First-principles data

Q: What does r2SCAN+rVV10 give for the band of the rock of CH3 bonded to C (the 2nd highest in wavenumber of 4 such; 4 modes per cell) at the reacting site after the step N-H* + Mo(NtBu)2(NMe2)2 → N-Mo(NtBu)2(NMe2)* + HNMe2 on β-Si3N4(0001) with 6.0 NH2 and 6.0 NH per nm² (1.5 nm² cell) (remark: such values missed their lab check in r2SCAN+rVV10; the product may have lower forms)?
A: The intensity-weighted harmonic frequency ΣI_iω_i/ΣI_i is 1042 cm^-1 and the harmonic freq. (deuterated, H → D) is 828 cm^-1.

Q: What does harmonic transition-state theory on optB88-vdW//rev-vdW-DF2 give for the reaction Ru(EtCp)* → Ru(cyclo[C(CH2CH2)CHCHCHCH])* + H* on Al/Ru-terminated RuAl(110) (remark: the same calculation in rev-vdW-DF2 missed its lab check on barriers)?
A: The log10(k_f/s⁻¹) at 200 °C is 5.6, the log10(k_f/s⁻¹) at 300 °C is 6.8, the log10(k_f/s⁻¹) at 400 °C is 7.6 and the log10 of the site-normalized backward rate constant in s⁻¹ at unit coverages, 300 °C is 8.7.

Q: What does HSE06 ΔSCF on r2SCAN geometries give for the magnesium-oxygen pair (Mg_Si–O_i) in 4H-silicon carbide (4H polytype, charge -2, on the Si site with 4 C at 1.88 to 1.89 Å and the C site with 4 Si at 1.88 to 1.90 Å, atom: O with 1 C at 1.42 Å, 1 Si at 1.60 Å and 1 Mg at 1.89 Å, part of the defect) (remark: such values missed their lab check)?
A: The O 1s XPS chemical shift vs. O on the C site (q = +2) is -3.35 eV.

Q: What does r2SCAN+rVV10 give for tris(dimethylamino)silane on bare copper (100) (molecular adsorbate, areal density 0.99 nm⁻²)?
A: The shortest adsorbate–surface Si–Cu distance is 2.76 angstrom, the shortest adsorbate–surface N–Cu distance is 2.21 angstrom, the shortest adsorbate–surface H–Cu distance is 1.72 angstrom, the largest change in silicon-nitrogen bond length on adsorption is 0.066 angstrom, the largest change in carbon-nitrogen bond length on adsorption is 0.037 angstrom and the largest change in silicon-hydrogen bond length on adsorption is 0.027 angstrom.